CuPt$_{3}$Ca$_{2}$ (R$\bar{3}$m), Mn incorporated on the Cu sublattice, 1 out of 4; r2SCAN+rVV10; energy of substitution -0.5 eV
ZnAuPd$_{3}$ (C2/c); SevenNet-0 (machine-learned potential) (remark: without LO-TO splitting); ω$_{max}$(Γ) 172 1/cm
ZrAgCu (P-6m2), neutral Zr vacancy, 36-atom cell, from the pure elements; GAM (remark: doubtful: it includes the strain energy of another functional's geometry); energy of formation 2.2 eV
Ga$_{3}$In$_{5}$Se$_{8}$ (Pm), S incorporated on the Se sublattice (site 8 of 8), 1 out of 16; rVV10; energy of substitution -0.3 eV